Computed values

Calculations on lanthanum(III) fluoride (P6_3/mmc, #194) with rev-vdW-DF2 yield a net magnetization of 0.00 μB/atom.